DFT results

Task: estimate the r²SCAN result for GaBPAs in #160 (biaxial ε∥ = +1.2%, (0001) plane).
Answer: E_strained − E_unstrained 3.547 meV atom⁻¹ and average of the two in-plane principal stresses (tension taken as positive) 2.789 GPa

Task: estimate the PET-OMAD-S (machine-learned potential) result for Ca2PdCuP2 in #187 (biaxial ε∥ = +1%, (0001) plane).
Answer: E_strained − E_unstrained 2.572 meV atom⁻¹ and average of the two in-plane principal stresses (tension taken as positive) 2.165 GPa